Simulation summary

[hybrid DFT (HSE06)] quartz (SiO2) (space group P3221, No. 154), Hf_{Si}–N_{O} center, charge +1, spin 1, about C1 symmetry, nucleus: N with 1 Si at 1.81 Å and 1 Hf at 2.33 Å, part of the defect and with the most spin: site-projected net spin of p character (PAW sphere) = 1.180 electrons
[hybrid DFT (HSE06)] corundum (Al2O3), C_{Al}–Zn_{Al} center, charge -1, spin 1/2, about C1 symmetry, nucleus: O with 1 C at 1.36 Å, 1 Zn at 2.02 Å and 2 Al at 2.06 to 2.15 Å, 1.36 Å from the atom with the most spin: site-projected net spin of p character (PAW sphere) = 0.044 electrons
[hybrid DFT (HSE06)] rock-salt MgO, Al_{Mg}–Ti_{Mg} center, charge 0, spin 3/2, about C2v symmetry, nucleus: O with 6 Mg at 2.09 to 2.11 Å, 3.63 Å from the atom with the most spin, mean of 4 alike: site-projected net spin of p character (PAW sphere) = 0.001 electrons
[hybrid DFT (HSE06)] BN (space group F-43m, No. 216), Si_{B}–H_{i} center, charge +1, spin 1/2, about C3v symmetry, nucleus: N with 4 B at 1.53 to 1.57 Å, 3.13 Å from the atom with the most spin, mean of 3 alike (remark: this charge is never the stable one): site-projected net spin of p character (PAW sphere) = 0.006 electrons
[hybrid DFT (HSE06)] beta-Ga2O3 (space group C2/m, No. 12), N_{O}–S_{O} center, charge 0, spin 1/2, on the O site with 3 Ga at a mean 1.91 Å and the O site with 3 Ga at a mean 1.87 Å, about C1 symmetry, nucleus: O with 3 Ga at 1.85 to 1.97 Å, 2.64 Å from the atom with the most spin (remark: this charge is never the stable one): site-projected net spin of p character (PAW sphere) = 0.050 electrons
[hybrid DFT (HSE06)] monoclinic HfO2 (space group P21/c), Sn on Hf's site next to Sn on Hf's site, charge +1, spin 1/2, about C1 symmetry, nucleus: O with 1 Sn at 2.17 Å and 2 Hf at 2.18 to 2.24 Å, with the most spin: site-projected net spin of p character (PAW sphere) = 0.644 electrons
[hybrid DFT (HSE06)] cubic Y2O3 (space group Ia-3), Zr on Y's site next to interstitial O, charge 0, spin 1/2, on the Y site with 6 O at a mean 2.28 Å, about C1 symmetry, nucleus: O with 1 Zr at 2.15 Å and 3 Y at 2.22 to 2.34 Å, 2.51 Å from the atom with the most spin (remark: this charge is never the stable one): site-projected net spin of p character (PAW sphere) = 0.016 electrons
[hybrid DFT (HSE06)] ordered Hf0.5Zr0.5O2 (space group Pc, No. 7), point defect Au_{Hf}, polar orthorhombic phase, Hf and Zr in alternate (001) planes, charge -2, spin 1/2, about C1 symmetry, nucleus: O with 1 Hf at 2.14 Å, 2 Zr at 2.15 to 2.23 Å and 1 Au at 2.24 Å, 2.24 Å from the atom with the most spin: site-projected net spin of p character (PAW sphere) = 0.074 electrons
[hybrid DFT (HSE06)] anatase (TiO2), Al_{Ti}–F_{O} center, charge +1, spin 1/2, about C1 symmetry, nucleus: O with 3 Ti at 1.92 to 1.99 Å, 2.73 Å from the atom with the most spin (remark: a lower, rearranged state exists): site-projected net spin of p character (PAW sphere) = 0.031 electrons
[hybrid DFT (HSE06)] wurtzite AlN (space group P63mc), Pt on Al's site, charge -2, spin 1/2, about C1 symmetry, nucleus: N with 3 Al at 1.80 to 1.84 Å and 1 Pt at 2.06 Å, 2.06 Å from the atom with the most spin: site-projected net spin of p character (PAW sphere) = 0.037 electrons